Computed values

With r²SCAN, we obtain for Ba4SrB3N6 (#229) an elastic constant (C11) of 115 GPa, an elastic constant (C12) of 54.5 GPa and an elastic constant (C44) of 27.3 GPa. Calculations on Y6GaTe3S2 (#12) with r²SCAN+rVV10 yield an elastic constant (C11) of 129 GPa, an elastic constant (C12) of 35.9 GPa, an elastic constant (C13) of 52.0 GPa, an elastic constant (C22) of 129 GPa, an elastic constant (C23) of 51.5 GPa and an elastic constant (C33) of 121 GPa. Calculations on SrSnOTe (#62) with r²SCAN+rVV10 yield an elastic constant (C11) of 29.3 GPa, an elastic constant (C12) of 26.4 GPa, an elastic constant (C13) of 26.5 GPa, an elastic constant (C22) of 73.2 GPa, an elastic constant (C23) of 18.5 GPa and an elastic constant (C33) of 71.6 GPa. Calculations on Hf2ZrGeO8 (#121) with r²SCAN yield an elastic constant (C11) of 387 GPa, an elastic constant (C12) of 221 GPa, an elastic constant (C13) of 120 GPa, an elastic constant (C33) of 346 GPa, an elastic constant (C44) of 10.3 GPa and an elastic constant (C66) of 95.5 GPa. Calculations on Ba2RuO5 (#123) with r²SCAN yield an elastic constant (C11) of 134 GPa, an elastic constant (C12) of 17.0 GPa, an elastic constant (C13) of 47.6 GPa, an elastic constant (C33) of 230 GPa, an elastic constant (C44) of 26.2 GPa and an elastic constant (C66) of 19.1 GPa. Calculations on Sr3Mn2TaO9 (#164) with r²SCAN+U yield an elastic constant (C11) of 320 GPa, an elastic constant (C12) of 103 GPa, an elastic constant (C13) of 102 GPa, an elastic constant (C33) of 322 GPa, an elastic constant (C44) of 108 GPa and an elastic constant (C14) of 2.2 GPa. With r²SCAN, we obtain for ZrTi5 (C2/c) an elastic constant (C46) of 5.2 GPa. With r²SCAN, we obtain for Ca2In3 (Fdd2) an elastic constant (C44) of 26.1 GPa, an elastic constant (C55) of 27.2 GPa and an elastic constant (C66) of 33.4 GPa. Calculations on Cu2GaAlSe2S2 (#5) with r²SCAN yield an elastic constant (C46) of -0.9 GPa. With r²SCAN, we obtain for LaCo2Ga2 (#139) an elastic constant (C11) of 157 GPa, an elastic constant (C12) of 35.3 GPa, an elastic constant (C13) of 58.8 GPa, an elastic constant (C33) of 118 GPa, an elastic constant (C44) of 39.7 GPa and an elastic constant (C66) of 48.3 GPa. Calculations on CoGaAlO4 (#76) with r²SCAN+U yield an elastic constant (C16) of -0.4 GPa. With r²SCAN, we obtain for RbMo6Se7 (#148) an elastic constant (C15) of -2.8 GPa. With r²SCAN, we obtain for ScZr2N2 (#71) an elastic constant (C11) of 320 GPa, an elastic constant (C12) of 82.8 GPa, an elastic constant (C13) of 69.2 GPa, an elastic constant (C22) of 403 GPa, an elastic constant (C23) of 99.0 GPa and an elastic constant (C33) of 264 GPa. Calculations on Zr8C4N3 (#12) with r²SCAN yield an elastic constant (C46) of 0.3 GPa. Calculations on PaOICl (#160) with r²SCAN+rVV10 yield an elastic constant (C11) of 162 GPa, an elastic constant (C12) of 81.0 GPa, an elastic constant (C13) of 10.1 GPa, an elastic constant (C33) of 35.5 GPa, an elastic constant (C44) of 8.5 GPa and an elastic constant (C14) of 1.2 GPa. With r²SCAN, we obtain for MnNi5 (#189) an elastic constant (C11) of 305 GPa, an elastic constant (C12) of 156 GPa, an elastic constant (C13) of 113 GPa, an elastic constant (C33) of 378 GPa and an elastic constant (C44) of 68.4 GPa. Calculations on SrCaY2S4 (#10) with r²SCAN yield an elastic constant (C44) of 65.0 GPa, an elastic constant (C55) of 65.0 GPa, an elastic constant (C66) of 51.2 GPa, an elastic constant (C15) of -22.2 GPa, an elastic constant (C25) of 21.9 GPa and an elastic constant (C35) of 0.2 GPa. With r²SCAN, we obtain for Y8SiSe3S4 (#166) an elastic constant (C11) of 151 GPa, an elastic constant (C12) of 45.0 GPa, an elastic constant (C13) of 62.9 GPa, an elastic constant (C33) of 136 GPa, an elastic constant (C44) of 71.9 GPa and an elastic constant (C14) of -26.1 GPa. Calculations on ordered Hg0.5Cd0.5S (#11) with r²SCAN+rVV10 (remark: elastically unstable) yield an elastic constant (C11) of 43.9 GPa, an elastic constant (C12) of 24.7 GPa, an elastic constant (C13) of 12.1 GPa, an elastic constant (C22) of 57.9 GPa, an elastic constant (C23) of -7.8 GPa and an elastic constant (C33) of 26.5 GPa. With r²SCAN, we obtain for RuAl2 (I4/mmm) an elastic constant (C11) of 330 GPa, an elastic constant (C12) of 113 GPa, an elastic constant (C13) of 119 GPa, an elastic constant (C33) of 302 GPa, an elastic constant (C44) of 184 GPa and an elastic constant (C66) of 147 GPa. Calculations on Mg4Sc3S8 (C2/m) with r²SCAN yield an elastic constant (C44) of 46.7 GPa, an elastic constant (C55) of 49.5 GPa, an elastic constant (C66) of 51.6 GPa, an elastic constant (C15) of -1.9 GPa, an elastic constant (C25) of 0.5 GPa and an elastic constant (C35) of -1.6 GPa. Calculations on La3SnO6 (R-3) with r²SCAN yield an elastic constant (C15) of 5.1 GPa. With r²SCAN, we obtain for Yb3Pd2Ga9 (#71) an elastic constant (C44) of 67.3 GPa, an elastic constant (C55) of 58.3 GPa and an elastic constant (C66) of 64.3 GPa. With r²SCAN+U, we obtain for BaV(PO4)2 (#2) an elastic constant (C45) of -8.8 GPa, an elastic constant (C46) of 7.3 GPa and an elastic constant (C56) of -0.8 GPa. With r²SCAN+rVV10, we obtain for BaLa4Te5 (#12) an elastic constant (C44) of 21.7 GPa, an elastic constant (C55) of 34.8 GPa, an elastic constant (C66) of 54.0 GPa, an elastic constant (C15) of -9.4 GPa, an elastic constant (C25) of -19.3 GPa and an elastic constant (C35) of 26.8 GPa. With r²SCAN+rVV10, we obtain for C34H20F4O2 (#2) an elastic constant (C45) of -1.6 GPa, an elastic constant (C46) of 1.4 GPa and an elastic constant (C56) of 4.9 GPa. With r²SCAN+rVV10, we obtain for BaSrAs6 (Cm) an elastic constant (C44) of 17.2 GPa, an elastic constant (C55) of 30.7 GPa, an elastic constant (C66) of 31.8 GPa, an elastic constant (C15) of -1.1 GPa, an elastic constant (C25) of -1.0 GPa and an elastic constant (C35) of 4.5 GPa. Calculations on Cu2Al2Se3S (#5) with r²SCAN yield an elastic constant (C11) of 120 GPa, an elastic constant (C12) of 62.1 GPa, an elastic constant (C13) of 47.0 GPa, an elastic constant (C22) of 102 GPa, an elastic constant (C23) of 60.7 GPa and an elastic constant (C33) of 120 GPa. With r²SCAN, we obtain for Ta5Mo3 (#123) an elastic constant (C11) of 363 GPa, an elastic constant (C12) of 154 GPa, an elastic constant (C13) of 165 GPa, an elastic constant (C33) of 351 GPa, an elastic constant (C44) of 44.0 GPa and an elastic constant (C66) of 43.5 GPa. With r²SCAN, we obtain for Sr2PdHfO6 (#225) an elastic constant (C11) of 374 GPa, an elastic constant (C12) of 77.5 GPa and an elastic constant (C44) of 78.2 GPa. With r²SCAN, we obtain for Mn5SiC (Cmcm) an elastic constant (C11) of 317 GPa, an elastic constant (C12) of 93.5 GPa, an elastic constant (C13) of 74.7 GPa, an elastic constant (C22) of 200 GPa, an elastic constant (C23) of 62.9 GPa and an elastic constant (C33) of 246 GPa. With r²SCAN+rVV10, we obtain for CdC2O4·3H2O (#2) an elastic constant (C11) of 87.7 GPa, an elastic constant (C12) of 22.8 GPa, an elastic constant (C13) of 23.5 GPa, an elastic constant (C22) of 47.0 GPa, an elastic constant (C23) of 24.8 GPa and an elastic constant (C33) of 38.0 GPa.